With transition-state theory on r2SCAN+rVV10 (no better than guessing on published processes), we obtain for the initial uptake of bis(ethylcyclopentadienyl)ruthenium after the inhibitor pivalic acid (100 Pa; a full layer wherever it stays) on bare Cu(111) vs. methylated a-SiO$_2$ as a SiOCH model (2.8 nm⁻² Si-CH$_3$, 1.4 nm⁻² OH) (p$_{precursor}$ = 10 Pa) (remark: this method missed its lab check on sticking probabilities; first steps on ideal surfaces, not a film's selectivity; one patch of a glass that a learned potential made; the limits are for a further step that takes 1 s or no time; the slab may have a lower form; this approach missed its lab check on selectivity; uptake on Cu(111) is rough; uptake on SiOCH may be too high) a lower bound on log10 of the ratio of uptake rates, Cu(111) to SiOCH, at 150 °C of -2.1 and an orders of magnitude by which uptake on Cu(111) is faster than on SiOCH at 150 °C, upper limit of 1.9.